Calculated properties

Task: estimate the r²SCAN+SOC result for I incorporated on the Te sublattice (site 1 of 2) in Mo3 Nb1 Se6 Te2 [P3m1, no. 156] (1 in every 8 substituted).
Answer: electronic DOS in a window of about ±0.4 eV centered on the Fermi energy 0.333 states/eV per atom

Task: estimate the HSE06+D3 result for Cl1 S1 Sc1 [Pmmn, no. 59] (remark: doubtful).
Answer: hole effective mass mh* harmonically averaged over directions 0.636 mₑ

Task: estimate the BEEF-vdW result for Ga1 Hf2 Sb2 Zr4 [Amm2, no. 38].
Answer: volume 21.9 Å³ per atom

Q: What does r²SCAN give for Ge1 Sn1 Te2 [C2, no. 5]?
A: The a-axis length is 7.552 angstrom, the b is 13.68 angstrom and the cell length c is 7.551 angstrom.